LDA run on Y2ZrAl6 intermetallic in P6/mmm, #191, at the lattice parameters of Sc2ZrAl6 finished: density of states within about 0.2 eV of the Fermi level = 0.313 states/eV per atom
SOGGA run on palladium copper germanide (Pd3Cu2Ge) in Cmmm, #65, -3% uniaxial strain parallel to [010] finished: density of states within about 0.2 eV of the Fermi level = 0.256 states/eV per atom, energy relative to the unstrained cell = 4.793 meV/atom, uniaxial stress, positive in tension = -3.765 GPa
vdW-DF3-opt2 run on vanadium chromium boride (VCr3B2) in Fmm2, #42 finished: density of states within about 0.2 eV of the Fermi level = 0.821 states/eV per atom
PBEsol run on LiSr2NTe in P4/mmm, #123, at the lattice parameters of LiCa2NTe finished: density of states within about 0.2 eV of the Fermi level = 0.177 states/eV per atom
PBEsol run on BaCuZn3 intermetallic in I4mm, #107 finished: density of states within about 0.2 eV of the Fermi level = 0.602 states/eV per atom, Drude plasma energy (mean over directions) = 5.321 eV, Drude plasma energy (in the basal plane) = 5.691 eV, Drude plasma energy (along c) = 4.492 eV, resistivity times mean free path, ρλ (mean over directions) = 11.19 10⁻¹⁶ Ω m², resistivity times mean free path, ρλ (in the basal plane) = 9.806 10⁻¹⁶ Ω m²
optPBE-vdW run on tantalum tungsten niobium carbide (Ta2WNb2C5) in P3m1, #156 finished: density of states within about 0.2 eV of the Fermi level = 0.689 states/eV per atom
r2SCAN+SOC run on PtRhCuAl3 intermetallic in Pmm2, #25 finished: density of states within about 0.2 eV of the Fermi level = 0.425 states/eV per atom
HISS run on ZrPd2Cu intermetallic in I4/mmm, #139, at the lattice parameters of ZrPd2Au finished: density of states within about 0.2 eV of the Fermi level = 0.351 states/eV per atom, mean Fermi velocity = 6.004 10⁵ m/s
LDA run on tungsten titanium carbide (W3TiC4) in Pmm2, #25 finished: density of states within about 0.2 eV of the Fermi level = 0.576 states/eV per atom
vdW-DF-C09 run on Pt5Ag intermetallic in P4/mmm, #123 finished: density of states within about 0.2 eV of the Fermi level = 1.449 states/eV per atom
WC run on rubidium lithium zinc fluoride (RbLiZnF6) in P312, #149 (remark: doubtful: a missing or small moment may come from starting with too little spin, or none) finished: density of states within about 0.2 eV of the Fermi level = 1.627 states/eV per atom
LDA run on iron cobalt germanide (Fe3Co4Ge2) in P-3m1, #164 finished: density of states within about 0.2 eV of the Fermi level = 0.946 states/eV per atom, spin polarisation near the Fermi level = -49.85 %, largest spin moment on one atom = 2.630 μB
PBEsol run on HfAu in P4/nmm finished: density of states within about 0.2 eV of the Fermi level = 0.498 states/eV per atom, mean Fermi velocity = 5.043 10⁵ m/s
r²SCAN run on Ru2PtCuAl2 intermetallic in C2, #5 finished: density of states within about 0.2 eV of the Fermi level = 0.538 states/eV per atom, Drude plasma energy (mean over directions) = 4.122 eV, resistivity times mean free path, ρλ (mean over directions) = 13.54 10⁻¹⁶ Ω m²
PBEsol run on MgSbS in Pmn21, #31 finished: density of states within about 0.2 eV of the Fermi level = 0.277 states/eV per atom, shear modulus (Hill average) = 20.78 GPa, Young's modulus (Hill average) = 55.19 GPa, Drude plasma energy (mean over directions) = 3.716 eV, resistivity times mean free path, ρλ (mean over directions) = 25.68 10⁻¹⁶ Ω m², Poisson's ratio (Hill average) = 0.328
HSE06 run on Hf2ZrAl3 intermetallic in Cmmm, #65 finished: density of states within about 0.2 eV of the Fermi level = 0.528 states/eV per atom, shear modulus (Hill average) = 68.07 GPa, Young's modulus (Hill average) = 170.1 GPa, Poisson's ratio (Hill average) = 0.250, longitudinal speed of sound in a polycrystal = 5.131 km/s, transverse speed of sound in a polycrystal = 2.964 km/s
optB88-vdW run on Hf2AuCu intermetallic in P4/mmm, #123 finished: density of states within about 0.2 eV of the Fermi level = 1.160 states/eV per atom, mean Fermi velocity = 2.616 10⁵ m/s
HSE06 run on VWMoRu intermetallic in F-43m, #216 finished: density of states within about 0.2 eV of the Fermi level = 0.716 states/eV per atom, mean Fermi velocity = 4.361 10⁵ m/s
HSEsol run on Ca2AgIn in P4/mmm finished: density of states within about 0.2 eV of the Fermi level = 0.475 states/eV per atom
HSE06 run on ZrNi6Al intermetallic in P4/mmm, #123, +3% biaxial strain parallel to (110), zero out-of-plane strain finished: density of states within about 0.2 eV of the Fermi level = 0.522 states/eV per atom, energy relative to the unstrained cell = 26.98 meV/atom, mean in-plane stress, positive in tension = 11.29 GPa
optB88-vdW run on lanthanum silicide (La2Si3) in Imm2, #44 finished: density of states within about 0.2 eV of the Fermi level = 0.393 states/eV per atom
rVV10 run on Mg4Ag3Ga intermetallic in P4/mmm, #123 finished: density of states within about 0.2 eV of the Fermi level = 0.271 states/eV per atom
HISS+SOC run on In3SbTe2 in Immm, #71 finished: density of states within about 0.2 eV of the Fermi level = 0.244 states/eV per atom
TM run on MoNb in Fd-3m, on the lattice of TaNb finished: density of states within about 0.2 eV of the Fermi level = 0.798 states/eV per atom